α-cristobalite SiO<sub>2</sub>(101) surface with 4.9 single silanol groups per nm², C atom (in C4H11O2Si; bonded to 2 H and 2 C) of the adsorbed product of the step O-Si(nPr)(OMe)2* + H2O → O-Si(nPr)(OH)(OMe)* + MeOH (earlier: Si(nPr)(OMe)3 binds at O-H and loses OMe as MeOH), θ = 0.61 nm⁻² by PBEsol ΔSCF on r2SCAN+rVV10 geometries (remark: its lab check passed, but had no case like this; the product may have lower forms) → C 1s core-electron binding energy (CEBE) from the adsorbate-free substrate's vacuum level on a scale anchored to one measured line 290.40 eV